Calculated properties

According to r2SCAN, trigonal Ag<sub>2</sub>CrFS<sub>2</sub> [P-3m1] (remark: has imaginary modes) has a most imaginary phonon frequency of -25 cm-1 and an ω<sub>max</sub> of 342 cm-1.